Task: estimate the rev-vdW-DF2 result for an ordered monolayer of the phosphonic acid C10H6F17O3P (R-PO(OH)2 → RPO3H* + ½ H2, R = 1H,1H,2H,2H-perfluorodecyl) on Ir(111) (clean surface) (remark: this kind of calculation missed its lab check).
Answer: surface density that minimises the energy per adsorbed molecule (2.24, 2.62 and 3.14 compared) 3.14 molecules/nm²

Q: What does BEEF-vdW on rev-vdW-DF2 geometries give for an ordered monolayer of the carboxylic acid C7HF5O2 (R-COOH → RCOO* + ½ H2, R = pentafluorophenyl) on unmodified TiN (100) surface (remark: this kind of calculation missed its lab check)?
A: The surface density that minimises the energy per adsorbed molecule (2.8, 3.2 and 3.74 compared) is 3.74 molecules/nm².

Task: estimate the r2SCAN+rVV10 on rev-vdW-DF2 geometries result for an ordered monolayer of the carboxylic acid C9H18O2 (R-COOH → RCOO* + ½ H2, R = octyl) on Ti(0001) (clean surface) (remark: this kind of calculation missed its lab check; r2SCAN+rVV10's magnetism here may be an artefact; at one density or more, a carboxylate has bent over, and binds through its carbon too; at one density or more, without spin, though the layer may be magnetic).
Answer: surface density that minimises the energy per adsorbed molecule (3.85, 4.49 and 5.39 compared) 3.85 molecules/nm²

Task: estimate the rev-vdW-DF2 result for an ordered monolayer of the amine C6H7N (R-NH2 → RNH2*, R = phenyl) on Cu(110) (clean surface) (remark: this kind of calculation missed its lab check).
Answer: surface density that minimises the energy per adsorbed molecule (3.19, 3.72 and 4.46 compared) 3.19 molecules/nm²